Simulation summary

Formula	Symmetry	System	Theory	Volume per atom [Å³ per atom]
Ti2NbMoS8	C2/m	+0.5% biaxial strain in the (100) plane	PBEsol	18
GaIn2ScN4	Cmmm	-	PBE	12